DFT results

crystal, symmetry, system, method, result, experiment
monoclinic barium bismuthate, #12, -, DFT (r2SCAN), calculated smallest direct gap 1.224 eV, -
TiGeSe, #129, -, PBEsol+DMFT, largest lasting moment of a d shell in the paramagnet 0.072 μB; largest instantaneous moment of a d shell 1.573 μB; mass enhancement of the quasiparticles 1.140, -
CaBi2TiO6, R3, -, LAK, calculated smallest direct gap 3.663 eV, -
CeN (cerium nitride), #225, +1% biaxial strain parallel to (111), DFT (r2SCAN), lattice constant a 5.056 Å; density 7.923 g/cm³; mean distance to the nearest neighbour 2.528 Å; shortest distance from N to its first shell of neighbours 2.528 Å; longest distance from N to its first shell of neighbours 2.528 Å; strain normal to the (111) plane -0.817 %, "unstrained CeN (NaCl type, Fm-3m): a = 5.01 Å; unstrained CeN (cubic, Fm-3m): density 8.09 g/cm³ (theoretical density)"
SrScAgSSe2, Cmcm, -, evGW@r2SCAN, calculated band gap 2.80 eV, -
Ta4SnC2Se, #187, -, DFT (r2SCAN), formation energy -0.52 eV per atom, -
BaSb4O6, #123, -, SCAN+rVV10, volume 15.8 Å³ per atom, -
Gd3Co2Zn, #123, -, hybrid DFT (HSE06), lowest optical phonon at the zone centre (negative if imaginary) 62.23 cm⁻¹, -